Calculated properties

r2SCAN gives FeNi2Ir3 (No. 12) a nearest-neighbour bond length d(Ni–Ir) of 2.58 Å and a nearest-neighbour bond length d(Fe–Ir) of 2.59 Å. r2SCAN gives Ti6Ir7Al16 (Fm-3m) a nearest-neighbour bond length d(Ir–Al) of 2.47 Å and a nearest-neighbour bond length d(Ti–Al) of 2.71 Å. r2SCAN predicts that Sc2Nb4Al3C3 (No. 15) has a nearest-neighbour bond length d(Nb–C) of 2.15 Å, a nearest-neighbour bond length d(Sc–C) of 2.32 Å and a closest Al–Al contact distance of 2.76 Å. r2SCAN gives Ta5Nb4V (No. 123) a nearest-neighbour bond length d(Ta–V) of 2.79 Å and a nearest-neighbour bond length d(Ta–Nb) of 2.85 Å. r2SCAN gives NaMgAsO4 (I-4) a nearest-neighbour bond length d(As–O) of 1.69 Å, a nearest-neighbour bond length d(Mg–O) of 1.96 Å and a nearest-neighbour bond length d(Na–O) of 2.35 Å. r2SCAN gives ZrFe (No. 221) a nearest-neighbour bond length d(Zr–Fe) of 2.76 Å. r2SCAN predicts that Ta4NiAs (I422) has a nearest-neighbour bond length d(Ni–As) of 2.49 Å and a nearest-neighbour bond length d(Ta–Ni) of 2.65 Å. r2SCAN predicts that Zr2Fe2Al (Immm) has a closest Fe–Fe contact distance of 2.26 Å, a nearest-neighbour bond length d(Fe–Al) of 2.52 Å and a nearest-neighbour bond length d(Zr–Fe) of 2.78 Å. r2SCAN gives Sc2Fe3Ir (R-3m) a closest Fe–Fe contact distance of 2.50 Å, a nearest-neighbour bond length d(Fe–Ir) of 2.56 Å and a nearest-neighbour bond length d(Sc–Ir) of 2.93 Å. r2SCAN gives HfFe2Si2 (No. 139) a closest Si–Si contact distance of 2.28 Å, a nearest-neighbour bond length d(Fe–Si) of 2.36 Å and a nearest-neighbour bond length d(Hf–Si) of 2.82 Å. r2SCAN predicts that K3NaP2O7 (No. 20) has a nearest-neighbour bond length d(P–O) of 1.52 Å, a nearest-neighbour bond length d(Na–O) of 2.23 Å and a nearest-neighbour bond length d(K–O) of 2.68 Å. r2SCAN gives Rb2TlSbF6 (No. 146) a nearest-neighbour bond length d(Sb–F) of 2.01 Å, a nearest-neighbour bond length d(Tl–F) of 2.55 Å and a nearest-neighbour bond length d(Rb–F) of 2.75 Å.